Simulation summary

compound; space group; system; theory; result; experiment
Ni3PtGeSi3; Pm, #6; +3% biaxial strain in the (010) plane; PBEsol; "longest Ge bond length in the first coordination shell 2.516 Å; out-of-plane strain normal to (010) -4.293 %"; -
La3Se4Br; C2/m; -; SevenNet-l3i5 (machine-learned potential); volume 32.5 Å³/atom; -
Zn5MgS5Te; P3m1, #156; -; PBE; "ρ 4.000 g/cm^3; average nearest-neighbour interatomic distance 2.398 Å; lattice parameter a 3.948 Å; lattice constant c 19.66 Å; ⟨d⟩ from the Mg site to its 4 NNs 2.619 Å"; -
MnP-type NiSi; Pnma; +3% biaxial strain in the (001) plane; PBE; calculated energy band gap 0.00 eV; unstrained NiSi (Pnma): band gap 0 eV (metallic, no gap)